Relaxed structures from a DFT study of a free-standing 0.94 nm diameter [100] nanowire of PtAl2 (Fm-3m); 24 atoms per repeat

They can include metastable forms, forms that only their symmetry keeps from distorting, and reference structures, such as a clean host or a free molecule. Many lattices were held, and may come from another functional.

A wire (16 Al and 8 Pt atoms), relaxed in PBEsol:
24
Lattice="5.9 0 0 0 19.9 0 0 -9.95 17.2339" pbc="T F F"
Al 1.567 4.047 5.578
Al 4.333 4.047 5.578
Pt 2.95 6.08 5.561
Al 1.475 8.01 5.581
Al 4.425 8.01 5.581
Pt 2.95 2.026 5.668
Pt 0 3.858 7.5
Pt 0 8.031 7.512
Al 1.475 5.982 7.61
Al 4.425 5.982 7.61
Al 1.567 1.936 7.689
Al 4.333 1.936 7.689
Al 1.383 8.014 9.545
Al 4.517 8.014 9.545
Al 1.475 3.968 9.624
Al 4.425 3.968 9.624
Pt 2.95 1.919 9.722
Pt 2.95 6.092 9.734
Pt 0 7.924 11.566
Al 1.475 1.94 11.652
Al 4.425 1.94 11.652
Pt 0 3.87 11.673
Al 1.383 5.903 11.656
Al 4.517 5.903 11.656

A wire (16 Al and 8 Pt atoms), relaxed in r2SCAN:
24
Lattice="5.9 0 0 0 19.9 0 0 -9.95 17.2339" pbc="T F F"
Al 1.574 4.046 5.581
Al 4.326 4.046 5.581
Pt 2.95 6.081 5.558
Al 1.475 8.006 5.586
Al 4.425 8.006 5.586
Pt 2.95 2.021 5.663
Pt 0 3.853 7.496
Pt 0 8.034 7.511
Al 1.475 5.984 7.608
Al 4.425 5.984 7.608
Al 1.574 1.939 7.688
Al 4.326 1.939 7.688
Al 1.376 8.011 9.546
Al 4.524 8.011 9.546
Al 1.475 3.966 9.626
Al 4.425 3.966 9.626
Pt 2.95 1.916 9.723
Pt 2.95 6.097 9.738
Al 1.475 1.944 11.648
Al 4.425 1.944 11.648
Pt 0 7.929 11.571
Pt 0 3.869 11.676
Al 1.376 5.904 11.653
Al 4.524 5.904 11.653
